Experimentally, SiC (α, P63mc) has a density of 3.2 g/cm³ (ceramic, sintered). According to rev-vdW-DF2, SiC [R3m] has a lattice constant a of 3.095 Å, a lattice constant c of 21.78 Å, a density of 2.210 g/cm³ and a mean distance to the nearest neighbour of 1.787 Å.